formula, symmetry, functional, elastic constant C44 [GPa]
Co2NiAg, No. 156, PET-OMat-S (machine-learned potential), 41.15